Simulation summary

a hydrogen-like model (on r2SCAN's band mass) run on Cd3BO7P [Pna2_1], fluorine incorporated on the oxygen sublattice (remark: a hydrogen-like estimate) finished: min(E_T − E_V, E_C − E_T) for the deepest defect level in HSE06 = 0.06 eV, impurity donor depth below the bottom of the conduction band with the HSE06 hybrid functional = 0.06 eV
r²SCAN run on CaScPd2 [Fm-3m] finished: G-modulus = 29 GPa, Young's modulus E = 78 GPa
r²SCAN run on Ba2Zr3RuF20 [P1] finished: atomic volume = 15.3 Å3/atom
r²SCAN run on Al6HfLi [P4/mmm] finished: enthalpy of formation = -0.25 eV atom⁻¹
the study of adsorption in HSE06+D4 (starting from r2SCAN's structures) run on ordered Hg0.5Cd0.5O [C2/m], (11-1) surface (remark: at this coverage) finished: ΔE_ads of H (HSE06-D4) = -0.192 eV
r2SCAN+U+rVV10 run on α-trimanganese tetroxide finished: maximum local moment m_max = 4.01 Bohr magnetons, net magnetization = 0.00 T, energy change from FM to the most stable non-FM ordering = -47 meV per magnetic atom [measured: ordered moment = 4.34 μB (hausmannite, for Mn, 4.7 K, tetrahedral A site), saturation magnetisation = 0.274 T (body-centred tetragonal, 0 K)]
r²SCAN run on Zr15MnO32 [P1] finished: G-modulus = 103 GPa, Young's modulus E = 268 GPa
r²SCAN run on RuNiLu [Imma], (001) surface, spin-paired calculation finished: surface energy = 2.02 J m⁻²
r²SCAN run on Ga8Cu3Ca3 [Immm], (121) surface finished: vacuum work function = 3.82 eV
r2SCAN (on a learned potential's structures, which DFT didn't relax again where its forces were small, with any size correction from that potential's own relaxations) run on corundum-type Ta2Mg4O9 finished: interstitial H migration barrier along the lowest-energy path = 0.527 eV
r²SCAN run on GaCaP [P4/nmm], (111) surface finished: vacuum work function = 3.91 eV
the study of adsorption in HSE06 (starting from r2SCAN+rVV10's structures) run on Bi2Sb2Te3Se3 [R3m], (11-20) surface finished: CO adsorption energy (HSE06) = 0.04 eV
r²SCAN run on BeZrB [P-6m2] finished: enthalpy of formation = -0.63 eV atom⁻¹
r2SCAN+rVV10 run on Bi4Zn3Sb2 [P-1], (110) surface finished: vacuum work function = 4.22 eV
HSE run on CrCa3N4 [Pmn2_1] finished: atomic volume = 15.4 Å3/atom
r²SCAN run on Y2SrF8 [C2/m] finished: enthalpy of formation = -4.41 eV atom⁻¹